At the SevenNet-0 (machine-learned potential) level, tetragonal Pb₆CdSe₇ (I4/mmm) shows a minimum optical phonon frequency ω_min at the Γ point (imaginary modes negative) of -44.87 cm^-1.

At the DFT (PBEsol) level, rhombohedral Mg₂Cd₅S₇ (R3m) shows a minimum optical phonon frequency ω_min at the Γ point (imaginary modes negative) of 23.05 cm^-1.

At the r2SCAN meta-GGA level, rhombohedral NbZrCN (R3m) shows a minimum optical phonon frequency ω_min at the Γ point (imaginary modes negative) of 149.3 cm^-1.

According to DFT (PBEsol), triclinic Ba₂IrBiO₆ (P1̄) has a minimum optical phonon frequency ω_min at the Γ point (imaginary modes negative) of 56.99 cm^-1.

At the MACE-MPA-0 (machine-learned potential) level, trigonal TiNb₃Mo₂C₃ (P3m1) shows a minimum optical phonon frequency ω_min at the Γ point (imaginary modes negative) of 44.63 cm^-1.

At the DFT (PBEsol) level, Sr2CdBi2 (Cmc21) shows a minimum optical phonon frequency ω_min at the Γ point (imaginary modes negative) of 38.63 cm^-1.

At the HSE06+D3(BJ) level, Hf4ZrS9Te (P3m1) shows a minimum optical phonon frequency ω_min at the Γ point (imaginary modes negative) of 16.02 cm^-1.

According to DFT (PBEsol), BaSr2MgSi2O8 (P-3m1) (on the lattice of BaCa2MgSi2O8) has a minimum optical phonon frequency ω_min at the Γ point (imaginary modes negative) of 67.62 cm^-1.